First-principles data

tetragonal Li4Na2HgPb (space group P4/mmm, No. 123), (001) biaxial strain, ε = +1.6% by BLYP => atomic volume 22 Å3/atom
monoclinic ZrMoPt4Si6 (space group Pm, No. 6), uniaxial strain ε = -1.5% along [001] by PET-OMat-S (machine-learned potential) => atomic volume 16 Å3/atom
NbSiC2 (space group Pm) by GGA-PBE => atomic volume 12 Å3/atom
InAlAsSb (space group R3m), at 1 GPa by GGA-PBE => atomic volume 29 Å3/atom
rhombohedral Si2CGe (space group R3m, No. 160), (0001) biaxial strain, ε = +1.6% by PET-OMat-S (machine-learned potential) => atomic volume 16 Å3/atom
monoclinic ordered Si2.5Ge0.5C2 (space group Cm, No. 8), uniaxial strain ε = +1% along [100] by PET-OMAD-S (machine-learned potential) => atomic volume 12 Å3/atom
tetragonal SnCdO2 (space group P4mm, No. 99) by PBE+D3(BJ) => atomic volume 17 Å3/atom
perovskite RbMnF3 (space group Pm-3m), +2% biaxial strain in the (001) plane by CHGNet 0.3.0 (machine-learned potential) => atomic volume 16 Å3/atom